Computed values

- Ca₂ZrMnO₆ (Fm3̄m), with the lattice vectors of Sr₂ZrMnO₆: PET-OMat-S (machine-learned potential) (remark: without LO-TO splitting) top zone-centre optical mode 783 1/cm
- B₃As₂Sb (I4̄m2): SCAN calculated E_g 1.02 eV
- R-Nb2O5 (C2/m), +1.8% shear strain between [010] and [001]: r2SCAN (remark: doubtful: two programs disagree under PBEsol) average nearest-neighbor distance 1.854 angstrom, min. O–1NN distance 1.774 angstrom
- B1 CdSe, under biaxial strain of -1% in the (001) plane: PBEsol (remark: without LO-TO splitting) top zone-centre optical mode 114 1/cm; vs expt.: unstrained CdSe (P63mc): zone-centre TO phonon 5.13 THz